Computed values

[r2SCAN+rVV10] In3AlAs4 (space group P-43m): field gradient Vzz (In) = 3.11 ×10²¹ V/m², field gradient's asymmetry (In) = 0.00, quadrupole coupling size (In) = 58.1 MHz, highest NQR line (In) = 9.69 MHz, field gradient Vzz (Al) = 0.00 ×10²¹ V/m², field gradient Vzz (As) = -2.10 ×10²¹ V/m²
[r2SCAN] Ti2Nb10InSn3 (space group No. 47): field gradient Vzz (Ti) = -0.95 ×10²¹ V/m², field gradient's asymmetry (Ti) = 0.92, quadrupole coupling size (Ti) = 5.65 MHz, highest NQR line (Ti) = 1.10 MHz, field gradient Vzz (In) = 1.56 ×10²¹ V/m², field gradient's asymmetry (In) = 0.92
[r2SCAN] TlLa2NpO8 (space group P2/m): field gradient Vzz (Tl) = -91.5 ×10²¹ V/m², field gradient's asymmetry (Tl) = 0.17, field gradient Vzz (La) = 7.47 ×10²¹ V/m², field gradient's asymmetry (La) = 0.58, quadrupole coupling size (La) = 37.2 MHz, highest NQR line (La) = 7.69 MHz
[r2SCAN] Ag9Ge2O8(NO3) (space group No. 1): field gradient Vzz (N) = -1.40 ×10²¹ V/m², field gradient's asymmetry (N) = 0.05, quadrupole coupling size (N) = 0.692 MHz, highest NQR line (N) = 0.528 MHz
[r2SCAN+rVV10] Cs2CuCrS4 (space group No. 15): field gradient Vzz (Cs) = 6.09 ×10²¹ V/m², field gradient's asymmetry (Cs) = 0.64, quadrupole coupling size (Cs) = 0.505 MHz, highest NQR line (Cs) = 0.104 MHz, field gradient Vzz (Cu) = 0.83 ×10²¹ V/m², field gradient's asymmetry (Cu) = 0.75
[r2SCAN] sodium yttrium orthosilicate (space group No. 62): field gradient Vzz (Si) = -2.26 ×10²¹ V/m², field gradient's asymmetry (Si) = 0.99
[r2SCAN] Sr2Au3Sn4Ge (space group No. 115): field gradient Vzz (Sr) = -1.82 ×10²¹ V/m², field gradient's asymmetry (Sr) = 0.88, quadrupole coupling size (Sr) = 13.4 MHz, highest NQR line (Sr) = 2.09 MHz, field gradient Vzz (Ge) = -10.5 ×10²¹ V/m², field gradient's asymmetry (Ge) = 0.00
[r2SCAN+rVV10] USnTe (space group No. 129): field gradient Vzz (Sn) = -30.4 ×10²¹ V/m², field gradient's asymmetry (Sn) = 0.00, field gradient Vzz (Te) = 0.51 ×10²¹ V/m², field gradient's asymmetry (Te) = 0.00
[r2SCAN+rVV10] RbPbSb (space group No. 62): field gradient Vzz (Rb) = 1.55 ×10²¹ V/m², field gradient's asymmetry (Rb) = 0.60, quadrupole coupling size (Rb) = 5.01 MHz, highest NQR line (Rb) = 2.65 MHz, field gradient Vzz (Pb) = 6.60 ×10²¹ V/m², field gradient's asymmetry (Pb) = 0.29
[r2SCAN] orthorhombic SBT (space group No. 36): field gradient Vzz (Sr) = -2.86 ×10²¹ V/m², field gradient's asymmetry (Sr) = 0.42, quadrupole coupling size (Sr) = 21.1 MHz, highest NQR line (Sr) = 3.47 MHz, field gradient Vzz (Bi) = -47.9 ×10²¹ V/m², field gradient's asymmetry (Bi) = 0.44
[r2SCAN] ZrNbCu (space group No. 129): field gradient Vzz (Zr) = 1.33 ×10²¹ V/m², field gradient's asymmetry (Zr) = 0.00, quadrupole coupling size (Zr) = 5.66 MHz, highest NQR line (Zr) = 1.70 MHz, field gradient Vzz (Nb) = 5.65 ×10²¹ V/m², field gradient's asymmetry (Nb) = 0.00
[r2SCAN] MgPt(BO3)2 (space group No. 148): field gradient Vzz (Mg) = -0.72 ×10²¹ V/m², field gradient's asymmetry (Mg) = 0.00, quadrupole coupling size (Mg) = 3.46 MHz, highest NQR line (Mg) = 1.04 MHz, field gradient Vzz (B) = 2.77 ×10²¹ V/m², field gradient's asymmetry (B) = 0.00